DFT results

At the r2SCAN+rVV10 level, Nb on Cd's site in zinc-blende CdTe (space group F-43m) shows a Bader charge of the Nb atom (defect charge +2) of 1.35 e, a Bader charge of the Nb atom (defect charge +1) of 1.23 e and a Bader charge of the Nb atom (defect charge 0) of 1.05 e. According to r2SCAN+rVV10, a niobium atom occupying an arsenic lattice site in As2Se3 (space group C2/m) (on the 4i site with 6 Se neighbours at a mean 2.68 Å) has a Bader charge of the Nb atom (defect charge +2) of 1.77 e, a Bader charge of the Nb atom (defect charge +1) of 1.66 e, a Bader charge of the Nb atom (defect charge -1) of 1.59 e and a Bader charge of the Nb atom (defect charge -2) of 1.60 e.